the reaction Cu(CH3C(O)CHC(CH2)O)(P(CH3)3)* → Cu(P(CH3)3)* + CH3C(O)CHC(CH2)O* on Al/Cu-terminated θ-CuAl2(101) was studied in r2SCAN+rVV10//rev-vdW-DF2 (remark: this method puts whole depositions too far uphill), where its ΔE_rxn (species adsorbed separately) equals -0.97 eV.
An O atom (bonded to 3 Ga at 1.88 to 1.96 Å) in a-InGaO (In:Ga = 1:2) (defect-free, quenched sample 5) was studied in r²SCAN (remark: such values missed their lab check; a learned potential made the glass), where its NQCC C_Q for ¹⁷O equals 4.57 MHz and its electric-field-gradient (EFG) asymmetry η equals 0.46.
The Ta-Y pair (Ta_Zr–Y_Zr) in monoclinic zirconia in P21/c (in its lowest form at each charge) was studied in DD-r2SCAN (remark: not checked against measurements), where its relaxation volume ΔV_rel of the -1 charge state, Fermi energy at the valence band edge equals 4.9 Å^3 and its relaxation volume (charge state -1, electron reservoir at the CBM) equals 4.6 Å^3.
The reaction O-H* + O-Nb(OEt)4* → (O)2Nb(OEt)3* + EtOH (later ligand exchange; following O-H* + Nb(OEt)5 → O-Nb(OEt)4* + EtOH; the grafted Nb is bonded to one O and one OH of the surface) on OH-functionalized amorphous SiO2 (4.1 groups/nm²) (1.45 nm² cell) was studied in HSE06-D3(BJ)//r2SCAN+rVV10 with a CCSD(T) cluster correction (remark: not checked against measurements; one patch of a glass that a learned potential made), where its reaction energy to the separated products equals 0.85 eV, its energy change to the adsorbed products, before desorption equals -0.60 eV and its ΔE_des (gaseous product) equals 1.45 eV.